Calculated properties

We ran hybrid DFT (HSE06) on K₂YBiS₄ [P2/m] (+2.25% uniaxial strain along [100]) (remark: without LO-TO splitting) and found that its highest zone-center phonon frequency is 266 cm-1.

We ran PET-OMat-S (machine-learned potential) on Hf2SnNbO8 [Cmm2] (remark: without LO-TO splitting) and found that its highest zone-center phonon frequency is 741 cm-1.